DFT results

Li substituting for Pt (next to 3 Pt and 3 Te) in Pt2Te3 (C2/m) (1 in 12) was studied in r2SCAN+rVV10, where its density of states within about 0.4 eV of the Fermi level equals 0.342 states/eV per atom. Within HISS, an Ag substitutional on Mg in MgRhZn (I4mm, no. 107) (substitution level 1/9) is found to have a density of states within about 0.4 eV of the Fermi level of 0.209 states/eV per atom. Within r2SCAN+rVV10, a neutral vacancy on the Se sublattice (next to 3 Mo) in NbMoS2Se2 (Imm2, no. 44) (calculated in a cell of 24 atoms) is found to have a density of states within about 0.4 eV of the Fermi level of 0.450 states/eV per atom. A Hf substitutional on Ta in Ta2PdSe6 (C2/m, no. 12) (substitution level 1/6) was studied in revTPSS, where its density of states within about 0.4 eV of the Fermi level equals 0.239 states/eV per atom. An As substitutional on Si (next to 4 Mo, 1 Si and 4 Ti) in Ti2Mo3Si4 (P21/c, no. 14) (substitution level 1/16) was studied in r2SCAN meta-GGA, where its density of states within about 0.4 eV of the Fermi level equals 0.668 states/eV per atom. Au substituting for Pd (site 3 of 4) in Pd20Te7 (R-3) (1 in 20) was studied in r2SCAN meta-GGA, where its density of states within about 0.4 eV of the Fermi level equals 0.430 states/eV per atom. Within HSE06 hybrid DFT, Au3CuIn2 (P4mm, no. 99) is found to have a density of states within about 0.4 eV of the Fermi level of 0.292 states/eV per atom. A neutral Zr vacancy (site 3 of 3) in Zr3Ta2AlC2 (P3m1) (32-atom cell) was studied in r2SCAN+rVV10+SOC, where its density of states within about 0.4 eV of the Fermi level equals 0.564 states/eV per atom. Within GFN1-xTB (tight binding), S substituting for Se (site 1 of 4) in Ti2NbMoSe8 (P1) (1 in 32) is found to have a density of states within about 0.4 eV of the Fermi level of 0.938 states/eV per atom. A Pd substitutional on Ru in YRuSi (P4/nmm, no. 129) (substitution level 1/8) was studied in HSE06 hybrid DFT, where its density of states within about 0.4 eV of the Fermi level equals 0.427 states/eV per atom. Within r2SCAN meta-GGA, Ti3InN (C2/m, no. 12) is found to have a density of states within about 0.4 eV of the Fermi level of 0.636 states/eV per atom. A neutral Ni-on-Ti antisite in Ti2Ni3Cu3 (R32, no. 155) (calculated in a cell of 32 atoms) was studied in DFT-LDA, where its density of states within about 0.4 eV of the Fermi level equals 0.596 states/eV per atom. A neutral vacancy on the Al sublattice in Zn7Al (C2/m, no. 12) (calculated in a cell of 32 atoms) was studied in HISS, where its density of states within about 0.4 eV of the Fermi level equals 0.259 states/eV per atom. Within AM05, an As substitutional on Se in PdSe (P42/mmc, no. 131) (As doping level: 12.5%) is found to have a density of states within about 0.4 eV of the Fermi level of 0.590 states/eV per atom. A W substitutional on Mo in TiTaMoRu (F-43m, no. 216) (substitution level 1/8) was studied in rMS-RPBEl, where its density of states within about 0.4 eV of the Fermi level equals 0.665 states/eV per atom. Within BEEF-vdW, a Se substitutional on P (next to 3 Nb and 3 Ti) in TiNb3C2P2 (P3m1, no. 156) (substitution level 1/8) is found to have a density of states within about 0.4 eV of the Fermi level of 0.322 states/eV per atom.